DFT results

Al<sub>2</sub>O<sub>3</sub> (P6<sub>3</sub>/mmc) by r²SCAN+SOC → computed direct band gap 5.235 eV [expt.: Al2O3 (α, R-3c): band gap 8.8 eV (direct)]
In<sub>2</sub>ScLa<sub>5</sub>N<sub>2</sub> (I4/mmm) by PBEsol → transverse wave speed c<sub>T</sub> in a polycrystalline solid 2.617 km/s, Debye temperature derived from elastic moduli 297.7 K
antiperovskite SnY<sub>3</sub>C by LDA → atomic volume 22.0 Å3/atom
ZnCdMg<sub>2</sub>Se<sub>3</sub>S (Cm) by r2SCAN → mean high-frequency relative permittivity 5.057, direction-averaged n(0) 2.249
SrPbCu2Sb2 (P-3m1) by PBEsol → electronic DOS in a window of about ±0.2 eV centered on the Fermi energy 0.185 states/eV per atom, modulus of rigidity (Hill average) 28.47 GPa, E<sub>VRH</sub> 73.32 GPa, stiffness matrix element C11 115.5 GPa, stiffness matrix element C12 54.01 GPa, stiffness matrix element C13 37.94 GPa
Ba2AgP (R3m) by PET-OMat-S (machine-learned potential) → K<sub>0</sub> 21 GPa
InCuBaSi<sub>2</sub> (I-4m2) by r2SCAN → minimum optical phonon frequency ω<sub>min</sub> at the Γ point (imaginary modes negative) 39.62 cm^-1
Ga<sub>4</sub>ZnP<sub>4</sub>S (R3m), (11-20) plane strained biaxially by +1.5%, remaining dimensions unchanged by PBEsol → total (electronic + ionic) dielectric constant 12.5
InLiAs (P-3m1) by PET-MAD-S 1.6 (machine-learned potential) → modulus of rigidity (Hill average) 28.30 GPa, E<sub>VRH</sub> 70.04 GPa, stiffness matrix element C11 83.82 GPa, stiffness matrix element C12 24.58 GPa, stiffness matrix element C13 23.80 GPa, stiffness matrix element C33 88.16 GPa
NaBiTe2 (R3m) by PBEsol → CBM effective mass 0.13 m₀
MoBi<sub>2</sub>O<sub>6</sub> (I-42m) by B1WC → computed direct band gap 3.989 eV
Co<sub>2</sub>MoTa<sub>3</sub> (Fmm2) by optB88-vdW → computed band gap E<sub>g</sub> 0.00 eV